Simulation summary

compound; case; functional; remark; zinc-67 quadrupolar coupling C_Q [MHz]
low-density a-InGaZnO4 (ρ = 5.53 g/cm³); "Zn atom (bonded to 4 O; to 5 O without the defect; 2.98 Å from the defect) at interstitial H (charge -1; as H on metal; nearest metals Zn at 1.7 Å, In at 1.9 Å, Zn at 3.0 Å, Ga at 3.3 Å and Ga at 3.5 Å)"; LAK on r²SCAN geometries; "such values missed their lab check; a learned potential made the glass; usually not the lowest form at this charge; the sign means little, as η is near 1"; 19.1